Computed values

We ran rev-vdW-DF2 on the reaction Ni(cyclo[CCHCHCHCH])* → Ni* + cyclo[CCHCHCHCH]* on Ni-terminated δ-Ni2Si(100) (axes b < a < c) (remark: the saddle has no imaginary mode on a rigid slab) and found that its dTS(Ni-C), breaking bond is 3.31 Å, its net Bader charge of the adsorbate at the transition state is -0.62 e and its ZPE correction to the forward barrier is 0.02 eV.
When *Ni(CH2CHCH) → *Ni + *CH2CHCH on Ni(111) is calculated with rev-vdW-DF2, the dTS(Ni-C), breaking bond is 3.09 Å, the absolute value of the transition-state imaginary frequency, frozen slab is 38 cm⁻¹, the net Bader charge of the adsorbate at the transition state is -0.49 e and the ZPE correction to the forward barrier is 0.00 eV.
When the reaction Ni(cyclo[CCHCHCHCH])(CH2CHCH2)* → Ni(CH2CHCH2)* + cyclo[CCHCHCHCH]* on Ni/Si-terminated NiSi(111) is calculated with rev-vdW-DF2 (remark: the barrier may be far too high, as the path may not begin at the reactant's lowest pose; DFT didn't follow the whole path), the dTS(Ni-C), breaking bond is 2.06 Å, the absolute value of the transition-state imaginary frequency, frozen slab is 32 cm⁻¹, the net Bader charge of the adsorbate at the transition state is -1.53 e and the ZPE correction to the forward barrier is -0.01 eV.
When Ni(cyclo[C(CHCH3)CHCHCHCH])* dissociation on Al/Ni-terminated NiAl(110) (yielding Ni* + cyclo[C(CHCH3)CHCHCHCH]*) is calculated with rev-vdW-DF2 (remark: DFT didn't follow the whole path), the dTS(Ni-C), breaking bond is 2.83 Å, the absolute value of the transition-state imaginary frequency, frozen slab is 54 cm⁻¹, the net Bader charge of the adsorbate at the transition state is -1.30 e and the ZPE correction to the forward barrier is -0.06 eV.
We ran rev-vdW-DF2 on the reaction Ni(CH2CCH2)* → Ni* + CH2CCH2* on Si-terminated NiSi2(111) (remark: the saddle has no imaginary mode on a rigid slab) and found that its dTS(Ni-C), breaking bond is 2.88 Å, its net Bader charge of the adsorbate at the transition state is -1.48 e and its ZPE correction to the forward barrier is -0.01 eV.